Calculated properties

When the B-H pair (interstitial B and interstitial H) in Ru (P63/mmc) (96-site supercell, 4.70 Å apart, sharing no host neighbours, B beside 6 Ru, H beside 6 Ru) is calculated with RPBE on rescaled r²SCAN geometries (remark: not checked against measurements), the binding energy E_b (positive values indicate an attractive interaction) is -0.010 eV.